Calculated properties

1. gaseous TiZr(C5H11NO2)3(C3H7O)2 (C5H11NO2 has SMILES CN(CC[O-])CC[O-], C3H7O has SMILES CCC[O-]), from the crystalline phase in C2/c with Z_prim = 4, one ordered configuration of the disordered structure: rev-vdW-DF2 μ 3.19 D, ⟨Ti–O⟩ 1.944 Å, ⟨Zr–O⟩ 2.109 Å, ⟨Ti–N⟩ 2.389 Å, ⟨Zr–N⟩ 2.442 Å, mean bridged Ti-Zr distance 3.470 Å
2. H at an interstitial site in amorphous In-Sn oxide (In:Sn = 5:1 at. ratio): DD-PBE0 (remark: a learned potential made the glass; not checked against measurements; some of its traps are shallow in r2SCAN, and may ionise in a larger cell) SD over samples of the (+1/-1) charge-transition level between the most stable sites of each charge 0.20 eV